Task: estimate the DFT (r2SCAN) result for Ba2Ca2Ga3 [C2/m].
Answer: mean Bader effective charge QB of Ba 0.99 e, mean Bader effective charge QB of Ca 1.25 e and mean Bader effective charge QB of Ga -1.49 e

Q: What does DFT (r2SCAN) give for Sc3Al3C2O5 [P63/mmc]?
A: The valence-band separation Ev1 − Ev2 is 0.00 eV.